[r²SCAN] TiPd4Ni3Ge4 (#111) (remark: without LO-TO splitting): top optical phonon = 302 cm-1
[MACE-MPA-0 (machine-learned potential)] HfTi7N4 (#44) (remark: without LO-TO splitting): top optical phonon = 572 cm-1
[MACE-MPA-0 (machine-learned potential)] ZrTa3Al2C2 (#156) (remark: without LO-TO splitting): top optical phonon = 556 cm-1
[rVV10] In2SSeTe (#8) (remark: without LO-TO splitting): top optical phonon = 233 cm-1
[PBEsol] Zr3RuO (#63) (remark: without LO-TO splitting): top optical phonon = 407 cm-1
[PBEsol] SnGeSeTe (R3m) (remark: without LO-TO splitting): top optical phonon = 164 cm-1
[r²SCAN] Ir2Co3 (#139) (remark: doubtful; without LO-TO splitting): top optical phonon = 232 cm-1
[SevenNet-l3i5 (machine-learned potential)] Sr3MgIn (#63) (remark: without LO-TO splitting): top optical phonon = 133 cm-1
[SevenNet-0 (machine-learned potential)] Hf2CoSn (#11) (remark: doubtful: it relaxed to a cell whose proportions differ from the given one's by over 8%; without LO-TO splitting): top optical phonon = 175 cm-1
[PBEsol] Co3PdNi3 (#107) (remark: without LO-TO splitting): top optical phonon = 280 cm-1
[PBEsol] CoPt2Ge4 (#12) (remark: without LO-TO splitting): top optical phonon = 264 cm-1
[r²SCAN] Co4PdNi (#187) (remark: without LO-TO splitting): top optical phonon = 309 cm-1